First-principles data

Compound	System	Functional	Remark	Result
MoN(CO)₂(ads) → Mo(CO)₂(ads) + N(ads) on the Mo(110) surface	-	RPBE//rev-vdW-DF2	this method puts whole depositions too far uphill	reaction energy (each species adsorbed separately) 0.14 eV
Ge(100)-(2×1), with one H on each dimer atom	reaction Ge-H* + SiH2Cl2 → Ge-Cl* + SiH3Cl, 1.28 nm² cell	optB88-vdW//r²SCAN+rVV10	not checked against measurements	reaction energy (from the separated reactants to the adsorbed products) -0.30 eV; reaction energy (from the separated reactants to the separated products) 0.04 eV; desorption energy of the gaseous product 0.34 eV